rigid-ion Morse (force field) predicts that rhombohedral Zn2SnGeO6 in R3 (-1.5% (10-10) biaxial strain) has a volume of 10.0 Å³/atom.

DFT (PBEsol) gives cubic CdZnSc4O8 in F-43m a bulk modulus of 157 GPa.